Computed values

When SnHg5Se5Te (P3m1, #156) is calculated with PBEsol, the enthalpy of formation is -0.18 eV/atom. When K4ZnBiSb (R3m, #160) is calculated with LDA, the enthalpy of formation is -0.40 eV/atom. When Co4NiAu (P4/mmm, #123) is calculated with LDA (remark: doubtful: it includes the strain energy of another functional's geometry), the enthalpy of formation is 0.15 eV/atom. When SnCSi6 (Pmm2, #25) is calculated with PET-OMat-S (machine-learned potential), the enthalpy of formation is 0.25 eV/atom. When Sc2VZn (P4/mmm, #123) is calculated with r2SCAN (remark: not the ground state; doubtful), the enthalpy of formation is -0.01 eV/atom. We ran WC on Ti2PtPdSi2 (Pmn21, #31) (remark: doubtful: it includes the strain energy of another functional's geometry) and found that its enthalpy of formation is -0.98 eV/atom. We ran PBEsol on ordered Cd0.4Zn0.6Te (I-4m2, #119) and found that its enthalpy of formation is -0.38 eV/atom. We ran HSE06 on Ru3CN2 (Amm2, #38) and found that its enthalpy of formation is 0.78 eV/atom. We ran PET-OMAD-S (machine-learned potential) on ZnIn3AsSe4 (P1, #1) and found that its enthalpy of formation is -0.47 eV/atom. We ran PBEsol on Ti2RuZn (P4/mmm, #123) and found that its enthalpy of formation is -0.47 eV/atom. When Pd5PtSn2 (I4/mmm, #139) is calculated with SevenNet-0 (machine-learned potential), the enthalpy of formation is -0.48 eV/atom. We ran BEEF-vdW on Mo2CuRh (P4/mmm, #123) and found that its enthalpy of formation is 0.09 eV/atom.